First-principles data

With DFT-HSE06, we obtain for W2B (I4/mcm) (uniaxial strain ∥ [100]: +4.5%, transverse dimensions constant) an electronic DOS in a window of about ±0.2 eV centered on the Fermi energy of 0.425 states/eV per atom, an E_strained − E_unstrained of 41.42 meV per atom and a longitudinal stress in uniaxial tension (+) or compression (−) of 22.90 GPa.
With DFT-HSE06, we obtain for Ni2Ag2SnSb (P4mm) (with the lattice vectors of Ag2Au2SnSb) an electronic DOS in a window of about ±0.2 eV centered on the Fermi energy of 0.475 states/eV per atom.
With HSEsol, we obtain for Li3Ga (Fm-3m) (ε_biax = -1.2% in the (110) plane) an electronic DOS in a window of about ±0.2 eV centered on the Fermi energy of 0.332 states/eV per atom, a mean Fermi velocity ⟨vF⟩ of 9.599 10⁵ m/s, an E_strained − E_unstrained of 0.703 meV per atom and a mean in-plane normal stress in the tension-positive convention of -0.803 GPa.
Calculations on MgAgAl4 (C2/m) (+0.8% biaxial strain in the (001) plane) with DFT-r2SCAN yield an electronic DOS in a window of about ±0.2 eV centered on the Fermi energy of 0.349 states/eV per atom, an E_strained − E_unstrained of 0.784 meV per atom and a mean in-plane normal stress in the tension-positive convention of 0.817 GPa.
Calculations on ordered InP0.5Sb0.5 (R3m) (pressurized to 6 GPa) with r2SCAN+SOC yield an electronic DOS in a window of about ±0.2 eV centered on the Fermi energy of 0.016 states/eV per atom.
Calculations on IrAuSn4 (P4/mmm) with GAM yield an electronic DOS in a window of about ±0.2 eV centered on the Fermi energy of 0.421 states/eV per atom.
With SOGGA, we obtain for ZrAgAl (P-6m2) an electronic DOS in a window of about ±0.2 eV centered on the Fermi energy of 0.708 states/eV per atom, a mean Fermi velocity ⟨vF⟩ of 3.554 10⁵ m/s, a G_VRH of 63.99 GPa, a Young's modulus E in the Hill approximation of 163.1 GPa, a c11 of 225.9 GPa and a c12 of 79.59 GPa.
Calculations on PbVO2H (P4/mmm) (with the lattice vectors of BaVO2H) with BLYP yield an electronic DOS in a window of about ±0.2 eV centered on the Fermi energy of 0.527 states/eV per atom, a spin polarization ratio near the Fermi energy of 85.33 % and a largest local spin magnetic moment μ_spin of 1.780 Bohr magnetons.
With r2SCAN+D3(BJ), we obtain for TaWSe3Te (P3m1) an electronic DOS in a window of about ±0.2 eV centered on the Fermi energy of 0.490 states/eV per atom.
With LDA (VWN), we obtain for La2AsSe (P4/mmm) an electronic DOS in a window of about ±0.2 eV centered on the Fermi energy of 0.427 states/eV per atom and a mean Fermi velocity ⟨vF⟩ of 6.083 10⁵ m/s.
With r2SCAN+rVV10, we obtain for SrPtSi3 (I4mm) (pressurized to 5 GPa) an electronic DOS in a window of about ±0.2 eV centered on the Fermi energy of 0.269 states/eV per atom.
With SCAN, we obtain for Ni2AgIn (P4/mmm) an electronic DOS in a window of about ±0.2 eV centered on the Fermi energy of 0.295 states/eV per atom.